With r²SCAN, we obtain for BaCaTi2O6 (P4/mmm) (under uniaxial strain of -1.6% in the [110] direction) (remark: doubtful) a direction-averaged hole mass mh (harmonic mean) of 1.252 mₑ.